Formula & System & Method & Remark & Result \\
\hline
Si$_{36}$N$_{22}$C$_{28}$H$_{54}$ model of a-SiCN:H at 39 at% H & reaction Si-CH3 + NH3 → Si-NH2 + CH4 of one molecule with one Si-CH3 bond, transition-state geometry for breaking one typical 1.87 Å bond joining the target Si (neighbors: 2 N, 2 C) to the leaving C (neighbors: 3 H, 1 Si, angles to this bond 107°, 111° and 115°) & r2SCAN+rVV10 & the glass is a bond-switching model & partial charge of the attacked silicon from Bader analysis 2.88 e; Bader charge of the leaving carbon -0.39 e; atoms-in-molecules (AIM) net charge of the molecule's nitrogen -1.56 e; net atomic charge of the transferred H from Bader analysis 0.53 e \\
organosilicate glass (SiCOH) with two methyl groups to three Si (modelled as Si27C18O45H54) & reaction Si-O + H2O → Si-OH + H-O of one molecule with one Si-O bond, at one 1.61 Å bond picked as typical, with the attacked Si bonded to 4 O, and the leaving O to 2 Si at an angle of 145° to the bond, with the molecule beside it, before it reacts & r2SCAN+rVV10 & the glass is a bond-switching model & partial charge of the attacked silicon from Bader analysis 3.27 e; Bader charge of the leaving oxygen -1.64 e; atoms-in-molecules (AIM) net charge of the molecule's oxygen -1.27 e; net atomic charge of the transferred H from Bader analysis 0.63 e \\
SiO$_{2}$ with an amorphous structure & reaction Si-O + H2O → Si-OH + H-O of one molecule with one Si-O bond, single site picked for low TS energy, d(Si–O) = 1.63 Å, attacked Si coordination 4 O, leaving O coordination 2 Si, ∠Si–O–Si = 117°, results at the TS & r2SCAN+rVV10 & a learned potential made the glass; the attacked bond doesn't fully break & partial charge of the attacked silicon from Bader analysis 3.25 e; Bader charge of the leaving oxygen -1.56 e; atoms-in-molecules (AIM) net charge of the molecule's oxygen -1.40 e; net atomic charge of the transferred H from Bader analysis 0.68 e \\
amorphous SiOCN (hydrogen content 11 at.%, cell composition Si$_{40}$O$_{40}$N$_{18}$C$_{10}$H$_{14}$) & reaction Si-C + H2O → Si-OH + H-C of one molecule with one Si-C bond, at one 1.98 Å bond picked for a low transition state and for a low product, with the attacked Si bonded to 2 O, 1 N and 1 C, and the leaving C to 2 H and 2 Si at angles of 97°, 109° and 140° to the bond, at the transition state & r2SCAN+rVV10 & the glass is a bond-switching model & partial charge of the attacked silicon from Bader analysis 3.09 e; Bader charge of the leaving carbon -1.22 e; atoms-in-molecules (AIM) net charge of the molecule's oxygen -1.43 e; net atomic charge of the transferred H from Bader analysis 0.68 e \\
amorphous organosilica (SiCOH) with a quarter of its siloxane linkages replaced by Si-CH$_{2}$-Si (represented by Si$_{32}$C$_{16}$O$_{48}$H$_{32}$) & reaction Si-C + HF → Si-F + H-C of one molecule with one Si-C bond, one representative 1.86 Å Si–C bond, first shell of attacked Si: 2 O + 2 C, of leaving C: 2 H + 2 Si at 108°, 110° and 118° from the bond, values for the reacted structure & r2SCAN+rVV10 & the glass is a bond-switching model & partial charge of the attacked silicon from Bader analysis 3.15 e; Bader charge of the leaving carbon -0.75 e; atoms-in-molecules (AIM) net charge of the molecule's fluorine -0.86 e; net atomic charge of the transferred H from Bader analysis 0.01 e \\
OSG (SiCOH) with one methyl group per three Si atoms (modeled as Si$_{30}$C$_{10}$O$_{55}$H$_{30}$) & reaction Si-CH3 + H2O → Si-OH + CH4 of one molecule with one Si-CH3 bond, transition-state structure for one Si–C bond (initially 1.83 Å) chosen for its low-lying TS, where the attacked Si has 3 O and 1 C neighbors and the leaving C has 3 H and 1 Si, at 109°, 111° and 113° to the bond & r2SCAN+rVV10 & the glass is a bond-switching model & partial charge of the attacked silicon from Bader analysis 3.20 e; Bader charge of the leaving carbon -0.64 e; atoms-in-molecules (AIM) net charge of the molecule's oxygen -1.41 e; net atomic charge of the transferred H from Bader analysis 0.56 e \\
hydrogenated amorphous silicon-carbon alloy (a-SiC:H) with 42 at.% H (model composition Si$_{40}$C$_{44}$H$_{60}$) & reaction Si-C + H2 → Si-H + H-C of one molecule with one Si-C bond, at one 2.1 Å bond picked for a low product, with the attacked Si bonded to 4 C, and the leaving C to 4 Si at angles of 98°, 109° and 128° to the bond, with the molecule beside it, before it reacts & r2SCAN+rVV10 & the glass is a bond-switching model & partial charge of the attacked silicon from Bader analysis 2.52 e; Bader charge of the leaving carbon -2.63 e; AIM charge on the attacking hydrogen atom from the reactant molecule 0.00 e; net atomic charge of the transferred H from Bader analysis -0.02 e \\
hydrogenated amorphous silicon nitride (SiN:H) with 20% H (modelled as Si44N62H26) & reaction Si-H + H2O → Si-OH + H2 of one molecule with one Si-H bond, at one 1.48 Å bond picked as typical, with the attacked Si bonded to H at 1.48, N at 1.73, N at 1.74 and N at 1.81 Å, and the leaving H to 1 Si, before the molecule comes & r2SCAN+rVV10 & the glass is a bond-switching model & partial charge of the attacked silicon from Bader analysis 2.97 e; Bader charge of the leaving hydrogen -0.68 e \\